DFT results

crystal	space group	theory	result
Ru7Cu	Fm-3m	MACE-MPA-0 (machine-learned potential)	shear modulus (Hill average) 151.6 GPa; Young's modulus (Hill average) 386.8 GPa; elastic constant C11 426.4 GPa; elastic constant C12 218.0 GPa; elastic constant C44 194.9 GPa; Poisson's ratio (Hill average) 0.276
rhombohedral KTlI₂	R-3m	LDA	shear modulus (Hill average) 7.29 GPa; Young's modulus (Hill average) 19.46 GPa; elastic constant C11 29.39 GPa; elastic constant C12 10.70 GPa; elastic constant C13 18.27 GPa